Computed values

At the RPBE//rev-vdW-DF2 level, Ru(0001): cyclo[CCCH2CH2CCCH2CH]* → cyclo[CCCH2CH2CCCHCH]* + H* (remark: not checked against measurements) shows a reaction energy relative to isolated adsorbed species, without coadsorbate interactions of -0.24 eV.
According to rev-vdW-DF2//r2SCAN+rVV10, the reaction Ta(NMe2)5 → TaC8H23N4* + C2H6N* + H* (in which further bonds part too; Ta(NMe2)5 = pentakis(dimethylamido)tantalum) on pristine Mo(110) (surface cell area 1.12 nm²) (remark: not checked against measurements; other bonds change too) has a reaction energy from the separated reactants to the adsorbed products, with the surface annealed of -4.20 eV.